otherwise hydrogen-covered silicon (001)-(2×1) surface, reaction Si2H6(g) → Si2H5* + H* (dissociative adsorption; Si2H5 goes to the Ge atom and H to the Si atom) at the two atoms of one dimer (bare Si and bare Ge), cell cross-section 2.36 nm² parallel to the surface | r2SCAN+rVV10 (remark: this method missed its lab check on barriers) | activation barrier (from the adsorbed state) 0.22 eV | transition-state energy (relative to the separated reactants) -0.28 eV | reverse barrier 2.00 eV | overall barrier (largest rise from any state to a later one) 0.22 eV
a-SiCN:H with 21 at.% H (modeled as Si46N32C26H28), reaction Si-C + H2O → Si-OH + H-C of one molecule with one Si-C bond, at the bond with the most stable TS found | rev-vdW-DF2 on r2SCAN+rVV10 geometries (remark: barely checked against measurements; the glass is a bond-switching model; this glass's gap and easiest reactions may be those of defects; probably about 0.2 eV too low, to judge by coupled cluster on molecules) | activation barrier (from the molecule's lowest state beside the bond) 0.76 eV
bare Cu(111), reaction AlMe3 → AlMe2* + Me* (AlMe3 = trimethylaluminium), 0.88 nm² cell | rev-vdW-DF2//r2SCAN+rVV10 (remark: r2SCAN+rVV10 missed its lab check on barriers; a lower path may exist) | activation barrier (from the adsorbed state) 0.18 eV | transition-state energy (relative to the separated reactants) -0.56 eV
bare TiSi2(001) in the C54 phase, reaction MoO2Cl2 → MoO2Cl2* (between the inhibitors) at a full inhibitor layer of pyridine (bound by pyridine → C5H4N* + H*; 3.8 per nm²), cell footprint 1.57 nm² | rev-vdW-DF2//r2SCAN+rVV10 (remark: not checked against measurements; a lower path may exist; the adsorbed precursor is ionized, so this holds only at about one per cell; the slab has a lower form; the top may be a constrained point on the way into the layer) | activation barrier (from the adsorbed state) 0.23 eV